We ran SevenNet-l3i5 (machine-learned potential) on LaLuAl<sub>2</sub>O<sub>6</sub> in R3, #146 and found that its E<sub>form</sub> is -3.3 eV per atom.
We ran PET-OMAD-S+D3(BJ) (machine-learned potential) on an atomically thin sheet of I-Cu<sub>2</sub>WS<sub>4</sub> in I-42m, #121 (1-layer-thick film) and found that its E<sub>form</sub> is -0.3 eV per atom.
We ran MS2 on TiGe2O6 in C2 (remark: doubtful: it includes the strain energy of another functional's geometry) and found that its E<sub>form</sub> is -2.1 eV per atom.
When Hf<sub>2</sub>Nb<sub>2</sub>Mo<sub>2</sub>C<sub>5</sub> in Cm, #8 is calculated with PBE (remark: doubtful: it includes the strain energy of another functional's geometry), the E<sub>form</sub> is -0.6 eV per atom.